Formula, Symmetry, Functional, Remark, E_f [eV atom⁻¹]
Sn₂SSe, Pmn2₁, DFT-PBE, doubtful: it includes the strain energy of another functional's geometry, -0.43
ScGa₃C₃, P6̄m2, DFT (r2SCAN), -, 0.54
La₂YTi₃O₉, P3̄m1, MACE-MPA-0 (machine-learned potential), -, -3.27
Mn₂CoF₉, P3̄m1, PBE+U, -, -2.53
MgZnIn₄O₈, F4̄3m, DFT-PBEsol, doubtful: it includes the strain energy of another functional's geometry, -1.75
CaTiS₃, P4mm, SevenNet-0 (machine-learned potential), -, -1.47
Pb₂Sc₂Te₅, Cm, r2SCAN+rVV10, doubtful: it includes the strain energy of another functional's geometry, -0.93
KSnF₃, Pm3̄m, DFT-PBEsol, -, -2.39